Calculated properties

## Sn2SiTe2SeS in Cm
RPA@r2SCAN results
formation energy: -0.27 eV per atom

## Mg3Y2Au4, film, in (10-10) orientation,, around 8 Å in thickness, indices relative to the ordered structure's axes, outermost Au exchanged for Pd
r2SCAN meta-GGA results
density of states within about 0.2 eV of the Fermi level: 0.502 states/eV per atom

## L12 TaRh3, W substituting for Rh, 1-in-24 replacement
HSE06 hybrid DFT results
density of states within about 0.4 eV of the Fermi level: 0.367 states/eV per atom

## MgZn3O4 in Pmmm
SevenNet-0 (machine-learned potential) results
volume: 10.1 Å³ per atom

## BaSiF6 in Fm-3m, (001) surface, 12.8 Å film
DFT-LDA results
electron affinity: 2.22 eV

## Cu2C3S3 in P-1, Al substituting for C (site 1 of 3), 1-in-12 replacement
PET-OMAD-S (machine-learned potential) results
substitution energy: 0.24 eV

## (10-10) Nb4V2Mo3 surface in P-3m1, t_film = 7.8 Å
r2SCAN+SOC results
density of states within about 0.2 eV of the Fermi level: 1.065 states/eV per atom

## Zr2Zn3 in Cmcm
HSE06 hybrid DFT results
density of states within about 0.2 eV of the Fermi level: 0.633 states/eV per atom

## Ta3Si5C8 in Pm, Ga substituting for Si (site 4 of 5), 1-in-10 replacement
r2SCAN+SOC results
remark: doubtful: it includes the strain energy of another functional's geometry
substitution energy: 0.23 eV

## Mo3S5Te, P substituting for S (site 3 of 5) in a sheet, 1-in-15 replacement
r2SCAN meta-GGA results
remark: doubtful
electron affinity: 5.13 eV

## Mg3HfTi2N6 in C2/m, (010) surface, 9.2 Å film
optB88-vdW results
ionization energy: 4.43 eV

## YZn6Ga2 in P4/mmm
r2SCAN meta-GGA results
density of states within about 0.4 eV of the Fermi level: 0.221 states/eV per atom

## NbPt3Al2 in P4/mmm, (101) surface, 13.7 Å film
HSE06 hybrid DFT results
density of states within about 0.2 eV of the Fermi level: 0.399 states/eV per atom

## Ca2Cu4AlGe3 in P-4m2, neutral missing Ge atom (5-fold site), 30-atom supercell
HSE06 hybrid DFT results
density of states within about 0.4 eV of the Fermi level: 0.325 states/eV per atom

## Ca2Al2O5 in Ima2, Be substituting for Al (4-fold site), 1-in-8 replacement
BEEF-vdW results
calculated widest gap near the Fermi level: 4.361 eV
calculated gap between filled and empty levels: 0.000 eV

## Ag2CuAl2 in R-3m, (0001) surface, 10.7 Å film
DFT (PBEsol) results
surface energy: 1.06 J/m²